First-principles data

Task: estimate the r2SCAN ΔSCF on r2SCAN+rVV10 geometries result for an F atom (bonded to Hf of the surface) of reacted F2 (split into 2 × F (on Hf)) on clean monoclinic HfO2(001) surface (adsorption density 0.95 nm⁻²) (remark: its lab check passed, but had no case like this; the surface is metastable, as it has a lower form; other products may be lower).
Answer: BE(F 1s) relative to E_vac of the surface prior to adsorption (single-line experimental calibration) 689.92 eV

Task: estimate the PBEsol ΔSCF on r2SCAN+rVV10 geometries result for an F atom (bonded to Ge of the surface; F-surface Ge 1.77 Å) of reacted SF4 (split into F2S (on Ge) and 2 × F (on Ge)) on bare Ge(100), with buckled dimers (p(2×2)) (coverage 0.78 per nm²) (remark: its lab check passed, but had no case like this; other products may be lower).
Answer: BE(F 1s) relative to E_vac of the surface prior to adsorption (single-line experimental calibration) 688.50 eV

Q: What does PBEsol ΔSCF on r2SCAN+rVV10 geometries give for an F atom (in F5W; bonded to W, and to Si of the surface) of reacted WF6 (split into F5W (on Ge and Si) and F (on Si)) on bare Si0.5Ge0.5(100) slab with surface dimers buckled in a p(2 × 2) pattern (adsorption density 0.82 nm⁻²) (remark: its lab check passed, but had no case like this; one random arrangement of the alloy; other products may be lower; less sure, as electrons probably drifted into a level that the hole pulls down)?
A: The BE(F 1s) relative to E_vac of the surface prior to adsorption (single-line experimental calibration) is 690.95 eV.

Task: estimate the PBEsol ΔSCF on r2SCAN+rVV10 geometries result for an F atom (in F5Mo; bonded to Mo, and to In of the surface; F-Mo 1.95 Å, F-surface In 2.23 Å) of reacted MoF6 (split into F5MoO (with O from the slab, on In) and F (on In)) on fluorinated bixbyite In2O3(111), with 3.4 bridging F per nm² (coverage 0.56 per nm²) (remark: its lab check passed, but had no case like this; other products may be lower).
Answer: BE(F 1s) relative to E_vac of the surface prior to adsorption (single-line experimental calibration) 691.19 eV